Simulation summary

- SiHI2 adsorbed on Si-terminated tetragonal WSi2(112) precovered with 4.8 CH3 per nm², 1.24 nm² cell: optB88-vdW//rev-vdW-DF2 (remark: the same calculation in rev-vdW-DF2 missed its lab check on clean surfaces; the surface itself rearranges; the layer rearranges into a higher form than its reference, and a lower one may exist; an adsorbed state may be short-lived) change in adsorption energy from the clean surface (positive if weaker) 1.13 eV
- orthorhombic Si2N2O (Cmc2_1, #36), Al incorporated on the Si sublattice adjacent to Al incorporated on the Si sublattice, charge -1, spin 1/2, about C1 symmetry, nucleus: N with 2 Si at 1.68 to 1.70 Å and 1 Al at 1.82 Å, 2.85 Å from the atom with the most spin: r²SCAN on HSE06 geometries (remark: in a test radical the isotropic part was over 25% off the all-electron value) isotropic ¹⁴N hyperfine coupling a 7.56 MHz, axial ¹⁴N hyperfine coupling b (A∥ = a + 2b) 2.64 MHz
- step SiHCl3* → SiHCl2* + Cl* on EtCp-precovered CoSi(100) (Co/Si termination, 1.9 EtCp nm⁻²), 1.56 nm² cell: rev-vdW-DF2 (remark: this method missed its lab check on clean surfaces' barriers; DFT didn't follow the whole path) reverse activation barrier from the separately adsorbed products 1.44 eV
- Ir(C2H4)2(acac)* on Ir(111) with 6.2 pre-adsorbed CH3* per nm², 1.61 nm² cell, acac: acetylacetonate: RPBE//rev-vdW-DF2 (remark: the same calculation in rev-vdW-DF2 missed its lab check on clean surfaces; it may split as it lands; it binds differently on the clean surface) change in adsorption energy from the clean surface (positive if weaker) 0.02 eV
- C atom in an interstitial position near the boundary between nitrided SiO2 and 4H-SiC polar faces, 1.2 Å into the amorphous SiO2 from interface 1, the Si face, (0001), of 4H-SiC against nitrided SiO2, bonded to 1 C + 1 H at charge +2, bonded to 1 C + 1 H + 2 Si at charge -2: HISS (remark: one site in one model; the defect moves or rebonds away from this site; not converged with the cell's size; the same calculation in HSE06 missed its lab check) transition level above valence band of 4H-SiC (+2/+1) 0.91 eV
- Ge in place of one Ti atom 1.3 Å below the Si-terminated C49-TiSi2(021) surface, axes a < c < b, Ge relaxes off the site: BEEF-vdW on rescaled rev-vdW-DF2 geometries (remark: the same calculation in rev-vdW-DF2 missed its lab check on pure metals; the real surface would probably be partly covered by its own adatoms; a host atom moved far off its site) substitution energy (Ge taken from solid Ge, Ti returned to solid Ti) 2.59 eV
- reactant complex for gas-phase abstraction from HfI4 by SiCl3 to give HfI3 and SiCl3I, doublet: PW6B95-D3(BJ)//ωB97X-D3(BJ) (remark: not checked against measurements; strong spin-orbit coupling is left out) enthalpy at 298 K relative to the separated reactants -47.6 kJ/mol
- lone Au adatom at a square-microfaceted A step on Ag(111): transition-state theory on r²SCAN+rVV10 (remark: this method missed its lab check on barriers) rate per path of hopping on the terrace (25 °C) 5.1e+10 s⁻¹
- cubic In2O3, Re incorporated on the In sublattice, on the In site with 6 O neighbours at a mean 2.18 Å, net spin 2 μB at charge +2 and 3 μB at charge +1, in a metastable form at charge +2: DD-r²SCAN (remark: the host also self-traps holes; from an extrapolated curve; such barriers missed their lab check, and real ones can be far lower) classical capture barrier from the configuration-coordinate curves (hole capture at charge +1) 0.39 eV
- substitutional carbon (C_O) with additional hydrogen near the a-HfO2/a-InGa3Zn2O8 heterointerface, 0.1 Å into the amorphous HfO2 from interface 1: HSE (remark: one site in one model; includes a wider rearrangement of the stack; its depth differs with its charge; the passivant doesn't stay bonded at the defect; not checked against measurements) binding energy (positive if bound) relative to a free H atom (charge +3 before and after) 3.31 eV
- cubic Co (Fm-3m, #225), Si solute atom at the (111) surface, unreconstructed, with the B step (close-packed, with a triangular microfacet), on the vicinal (332) surface with terraces 11.3 Å wide, one Si per 7.3 Å of step, with Si as an adatom on the terrace, in an hcp hollow: RPBE on rescaled PBEsol geometries magnetic moment of Si 0.1 μB
- hexagonal Ru (P6_3/mmc, #194), Ca solute: optB86b-vdW on r²SCAN geometries (remark: the same calculation in r2SCAN missed its lab check on differences between solutes) equilibrium activation energy of diffusion by vacancies, from its most stable site 4.36 eV
- dissociation of adsorbed AlH3I into AlH3* and I* on Al-terminated ZrAl3(110) (D0₂₃ structure): r²SCAN+rVV10//rev-vdW-DF2 (remark: this method puts whole depositions too far uphill) reaction energy (each species adsorbed separately) -0.36 eV
- In-Zn-O in the amorphous phase (In:Zn at. ratio 2:1), O atom (bonded to 3 In and 1 Zn; 2.82 Å from the defect) at an O vacancy (charge +2; the missing O was bonded to 3 In and 1 Zn; nearest metals In at 2.0 Å, Zn at 2.4 Å, In at 2.5 Å, In at 2.6 Å and Zn at 3.2 Å): LAK on r²SCAN geometries (remark: such values missed their lab check; a learned potential made the glass) quadrupole coupling C_Q of ¹⁷O -1.64 MHz
- HfZrO4 (Pc), C on O's site next to Sc on Hf's site, polar orthorhombic phase, Hf and Zr in alternate (001) planes, charge 0, spin 1/2, on the O site with 2 Hf and 1 Zr at a mean 2.11 Å, about C1 symmetry, nucleus: O with 2 Zr at 2.12 to 2.25 Å, 1 Sc at 2.14 Å and 1 Hf at 2.21 Å, 2.75 Å from the atom with the most spin: HSE (remark: this charge is never the stable one) net p spin on the atom (in its PAW sphere) 0.022 electrons
- hydroxylated α-Al2O3(0001), with 15.3 bridging OH per nm², Zr atom (in C7H11NZr; bonded to N and 5 C, and to 3 O of the surface) of the adsorbed product of the step O-H* + O-Zr(C5H5)(NMe2)2* → (O)2Zr(C5H5)(NMe2)* + HNMe2 (earlier: ZrCp(NMe2)3 binds at O-H and loses NMe2 as HNMe2), coverage 0.73 per nm²: PBEsol ΔSCF on r²SCAN+rVV10 geometries (remark: its lab check passed, but had no case like this; its calibration, in a metal, may not carry over; the product may have lower forms; less sure for a transition metal in a compound) core-level Zr 3d5/2 binding energy (from the vacuum level of the adsorbate-free surface, calibrated to one measured line) 185.15 eV